DFT results

Task: estimate the PBEsol result for Au4SnSiSb4 [Amm2] (remark: doubtful).
Answer: density of states within about 0.2 eV of the Fermi energy 0.518 states/eV per atom

Task: estimate the PET-MAD-S 1.6 (machine-learned potential) result for In2GaNSb2 [P3m1] (remark: without LO-TO splitting).
Answer: highest Γ-point phonon frequency 509 cm-1

Task: estimate the PBE+D3(BJ) result for VPtS2Se2 [Pm].
Answer: total magnetic moment per atom 0.16 μB/atom

Task: estimate the PBEsol result for SrCa3Zn2N4 [Amm2].
Answer: formation energy from the elements -0.75 eV per atom

Task: estimate the PBEsol result for CsTlCl3 [Fm-3m] (uniaxial strain ε = -1% along [110]) (remark: doubtful).
Answer: orientationally averaged effective hole mass (harmonic average) 0.573 m₀

Task: estimate the PET-MAD-S 1.6+D3(BJ) (machine-learned potential) result for HgBr2 [P42/nmc] (remark: without LO-TO splitting).
Answer: highest Γ-point phonon frequency 161 cm-1

Q: What does SevenNet-0 (machine-learned potential) give for Cs2LiBiBr6 [P4/mmm]?
A: The arithmetic mean of the Voigt and Reuss shear moduli is 6.88 GPa, the Young's modulus (Voigt–Reuss–Hill average) is 18.32 GPa, the C11 is 41.25 GPa, the C12 is 14.67 GPa, the C13 is 11.10 GPa and the C33 is 19.18 GPa.

Q: What does HSE06@PBE give for YLuGa2O6 [I-42m]?
A: The calculated band-gap energy is 5.42 eV.

Task: estimate the PBEsol result for weberite-type Y3TaO7 [C2221] ((001) plane strained biaxially by -3%).
Answer: orientationally averaged effective hole mass (harmonic average) 1.808 m₀, E_strained − E_unstrained 17.32 meV per atom and average in-plane stress (tensile positive) -7.287 GPa

Task: estimate the HSE06+D3(BJ) result for 2H-CuAlO2.
Answer: calculated band-gap energy 3.33 eV

Task: estimate the PBE result for Ga2SbBr [R-3m] (using the Ga2SbCl cell parameters).
Answer: density of states within about 0.2 eV of the Fermi energy 0.506 states/eV per atom and mean carrier speed at the Fermi energy 6.036 10⁵ m/s

Q: What does BLYP+U give for perovskite RbMnF3 ((001) plane strained biaxially by -4.5%)?
A: The total magnetic moment per atom is 0.00 μB/atom.